DFT results

With PBEsol, we obtain for Mo$_2$Ta$_5$ in C2/m, no. 12 (remark: without LO-TO splitting) a highest-frequency Γ mode without LO–TO splitting of 224 1/cm.

Calculations on Ni$_5$Si in Cmmm, no. 65 with PBEsol (remark: without LO-TO splitting) yield a highest-frequency Γ mode without LO–TO splitting of 328 1/cm.

Calculations on Ta4ZnGaC2 in P-6m2 with SevenNet-l3i5 (machine-learned potential) (remark: without LO-TO splitting) yield a highest-frequency Γ mode without LO–TO splitting of 592 1/cm.

Calculations on SnPd$_6$Sb$_2$ in P-62m, no. 189 with PBEsol (remark: without LO-TO splitting) yield a highest-frequency Γ mode without LO–TO splitting of 200 1/cm.